interstitial Pd in amorphous Ti₃₅Al₁₅N₅₀, initially placed in the largest voids and relaxed, averaged over sites by RPBE on r2SCAN geometries (remark: not checked against measurements; a learned potential made the glass; the glass settled further at some sites) => formation energy in the Pd-rich limit (bulk Pd reference) 0.83 eV
adsorbate-free Ru(0001) surface, ordered monolayer of the phosphonic acid C18H39O3P (R-PO(OH)2 → RPO3H* + ½ H2, R = octadecyl), Γ = 4.54 molecules nm⁻², 2/cell by rev-vdW-DF2 => tail gauche bond count 0 per cell, number of adsorbate–surface bonds averaged over the molecules 3 per molecule, average distance from the adsorbate's O to the surface Ru atoms it is bonded to 2.24 Å
antipolar orthorhombic (Pbca) Hf0.5Zr0.5O2 with Ba on 3.12% of the cation sites and compensating vacancies on 1.56% of the O sites, clamped to the polar phase's (001) plane at -3% biaxial strain, in its own lowest orientation, one quasi-random Zr16Hf15BaO63 cell by r2SCAN (remark: not checked against measurements) => pseudocubic short-axis length 4.903 Å, length of the middle pseudocubic axis 5.130 Å, maximum pseudocubic lattice parameter 5.321 Å
the reaction WO2Cl2* → WOCl2* + O* on Si-terminated tetragonal WSi2(112) precovered with 8.0 Cl per nm², 1.24 nm² cell by harmonic transition-state theory on RPBE//rev-vdW-DF2 (remark: the layer has a lower arrangement that the search missed; the surface itself rearranges; the layer rearranges into a higher form than its reference, and a lower one may exist; may include a further rebuilding of the surface; may be too fast, as any rise to the separated fragments isn't counted) => log10 γ (reaction probability per gas-phase collision with the surface, no blocking by the layer, 300 °C) -31.8
solid Er(bipy)(C8H4F3O3)3 (C8H4F3O3 has SMILES O=C(C=C([O-])C(F)(F)F)c1ccco1), molecular crystal, SG P21/c, 4 f.u./primitive cell, disordered structure treated as ordered by PBE0-D4//rev-vdW-DF2 (remark: the same calculation in rev-vdW-DF2 missed its lab check on differences between like compounds) => electronic sublimation energy (no vibrational corrections) 221.3 kJ mol⁻¹, Δ_subH at 298 K (approximated by static Δ_subE − 2RT) 216.3 kJ mol⁻¹, D4 term of the sublimation energy excluding zero-point and thermal effects 221.6 kJ mol⁻¹
a-Ga₂O₃, O atom (bonded to 3 Ga; 3.98 Å from the defect) at an O vacancy (charge +2; the missing O was bonded to 3 Ga; nearest metals Ga at 2.3 Å, Ga at 2.3 Å, Ga at 2.5 Å, Ga at 3.1 Å and Ga at 3.1 Å) by LAK on r2SCAN geometries (remark: such values missed their lab check; a learned potential made the glass) => ¹⁷O C_Q 3.99 MHz
TaN/o-Hf₀.₅Zr₀.₅O₂/TaN stack in short circuit ((001)-oriented Pca2_1 film, Ta-terminated (111) electrodes), 8 cation planes thick, ordered alloy, rock-salt TaN strained to fit the film, abrupt single-domain model, polarization counted from cubic fluorite, with 1/2 O removed and 1/2 F added for each outermost cation at its top interface, polarized away from the top interface by r2SCAN+rVV10 (remark: not checked against measurements) => Ez in the film (+z along the out-of-plane polarization) 3.2 MV/cm
clean ZrN(100) surface, ordered monolayer of the carboxylic acid C19H38O2 (R-COOH → RCOO* + ½ H2, R = octadecyl) by optB88-vdW on rev-vdW-DF2 geometries (remark: not checked against measurements; a small difference, which magnifies errors) => reaction energy per additional molecule as coverage goes from 3.18 to 3.82 nm⁻² (negative if favourable) -5.8 eV, reaction energy per additional molecule as coverage goes from 3.82 to 4.77 nm⁻² (negative if favourable) -4.9 eV
cubic La₂O₃, substitutional Cl on the O site (Cl_O) by DD-RSH-CAM (remark: this charge state isn't settled) => shortest Cl–La bond length, q = +1 2.69 Å, Δr(Cl) from the lattice site, q = +1 0.44 Å, shortest Cl–La bond length, q = 0 2.70 Å, Δr(Cl) from the lattice site, q = 0 0.45 Å
HfC (Fm3̄m), vacancy-mediated migration of Pd, substituting for C, as a complex with a vacant C site by RPBE on r2SCAN geometries (remark: not checked against measurements; activation energies built on it missed their lab check) => migration energy for three-dimensional diffusion 3.38 eV, highest transition-state energy among the impurity hops, referenced to the ground-state impurity–vacancy complex 1.70 eV
ScAl (Pm3̄m), substitutional Mo on the Sc site (Mo_Sc) by r2SCAN => Mo Bader charge -1.59 e, μ(Mo) 1.36 μ_B, relaxation volume ΔV_rel -7.2 Å3, nearest Mo–Al separation 2.75 Å, nearest Mo–Sc separation 3.37 Å
the gas-phase oxidative addition Mo(CH2CHCHCH2)2 + CH3CH2I → Mo(CH2CHCHCH2)2(C2H5)I by ωB97M-V//ωB97X-D3(BJ) (remark: this method missed its lab check on activation energies; backside and radical paths weren't searched) => 298 K activation enthalpy for the singlet channel measured from the separated-reactant asymptote 5.4 kJ mol⁻¹
amorphous oxide with a metal composition of In:Ga:Zn = 1:1:4, H atom (neighbours Zn at 1.86 Å (which has 4 O), In at 1.91 Å (5 O), Zn at 2.17 Å (4 O); nearest O at 2.52 and 2.57 Å) at interstitial H (charge -1; as H on metal; nearest metals Zn at 1.9 Å, In at 1.9 Å, Zn at 2.2 Å, Zn at 2.5 Å and Zn at 3.2 Å) by r2SCAN (remark: such values missed their lab check, which had only other elements; a learned potential made the glass; usually not the lowest form at this charge; includes a lasting rearrangement of the glass) => ²H NMR quadrupolar coupling parameter C_Q -0.030 MHz, quadrupolar asymmetry parameter ηQ 0.78
4H-SiC, O–Ti defect pair (O_C–Ti_Si), 4H polytype, charge -1, spin 1/2, on the hexagonal site of C and the quasi-cubic site of Si, about Cs symmetry, nucleus: Si with 4 C at 1.84 to 1.89 Å, 3.32 Å from the atom with the most spin, mean of 2 alike by PBEsol on HSE06 geometries (remark: the isotropic part lacks core polarization) => A_iso(²⁹Si) -21.5 MHz, ²⁹Si anisotropic hyperfine parameter b (with A∥ = a + 2b) -1.27 MHz
orthorhombic (Pca2_1) ZrO₂(111) ferroelectric capacitor with Ru(0001) electrodes at zero bias, 6 cation planes thick, hcp Ru strained to fit the film, abrupt single-domain model, polarization counted from cubic fluorite, with 1/2 O added for each outermost cation at its top interface, polarized away from the top interface by LDA on r2SCAN+rVV10 geometries (remark: not checked against measurements) => Ez in the film (+z along the out-of-plane polarization) -1.2 MV/cm
gas-phase formation of SiBrCl₃ and HCl from SiCl₄ and HBr by protonolysis by PBE0-D3(BJ)//ωB97X-D3(BJ) (remark: the same calculation in ωB97M-V missed its lab check on activation energies) => 298 K activation enthalpy for the singlet channel measured from the separated-reactant asymptote 151.9 kJ mol⁻¹
bixbyite In₂O₃, H–O defect pair (Hᵢ–Oᵢ), total magnetization (μB): 1 for q = +2, 0 for q = +1, metastable minimum for q = +1 by DD-r2SCAN + one-dimensional multiphonon theory with HSE06 coupling (remark: the pair isn't bound at some charges; other routes probably dominate; such values missed their lab check badly, and real capture can be far faster) => direct MPE electron capture cross section at 300 K (initial charge +2) 7e-16 cm²
a-In-Zn-O (cation ratio In:Zn = 5:1), O atom (bonded to 3 In; 2.69 Å from the defect) at interstitial H (charge -1; as H on metal; nearest metals Zn at 1.7 Å, In at 2.2 Å, In at 2.4 Å, Zn at 3.1 Å and In at 3.1 Å) by r2SCAN (remark: such values missed their lab check; a learned potential made the glass; usually not the lowest form at this charge; includes a lasting rearrangement of the glass) => ¹⁷O C_Q 5.41 MHz, quadrupolar asymmetry parameter ηQ 0.26
vacant Al site close to the coherent, pseudomorphic Al₀.₂₅Ga₀.₇₅N/GaN(0001) interface, 6.1 Å inside Al₀.₂₅Ga₀.₇₅N, measured from interface 2 with the N-polar (0001̄) face of GaN, bonded to 4 N by HSE06 (remark: one site in one model; this method missed its lab check) => isotropic 14N hyperfine parameter at the most spin-polarized atom in charge state -1 18.6 MHz
α-quartz SiO₂(0001) slab with geminal silanols at 9.7 per nm², band of the umbrella of CH3 bonded to Si (3 modes per cell) at the reacting site after the step O-H* + SiMe3(NMe2) → O-SiMe3* + HNMe2, lateral cell size 1.4 nm² by rev-vdW-DF2 (remark: such values missed their lab check in r2SCAN+rVV10; the product may have lower forms) => intensity-weighted average harmonic wavenumber 1239 cm-1
h-BN (P6₃/mmc), substitutional C on the B site (C_B), total spin moment of 1 μB in the 0 charge state and 0 μB in the -1 charge state by DD-r2SCAN => ε(0/-) − Ev 6.12 eV, Ec − ε(0/-) 0.62 eV
the aqueous cleavage of the Si-Si bond of Si(SiH3)2(OH)-SiH3 (a cluster model of silicon) by OH⁻, 6 further explicit waters, etchant at 1 mol/L, associative path by PBE0-D3(BJ)/SMD//B3LYP-D4 (remark: this method missed its lab check; the change with temperature is unreliable) => log10 of the Eyring rate constant per bond (s⁻¹) at 80 °C and 1 M etchant 4.6
BiSbTe₃ (P2/m), substitutional C on the Bi site (C_Bi), atomically ordered alloy by HSE06 => shortest C–Te bond length, q = +1 2.06 Å, Δr(C) from the lattice site, q = +1 1.33 Å, shortest C–Te bond length, q = 0 2.09 Å, Δr(C) from the lattice site, q = 0 1.28 Å, shortest C–Te bond length, q = -1 2.23 Å, Δr(C) from the lattice site, q = -1 0.54 Å
a-In-Ga-O (cation ratio In:Ga = 2:1), O atom (bonded to 2 In and 2 Ga at 1.92 to 2.17 Å), quenched structure 4, no defects by LAK on r2SCAN geometries (remark: such values missed their lab check; a learned potential made the glass) => ¹⁷O C_Q -2.38 MHz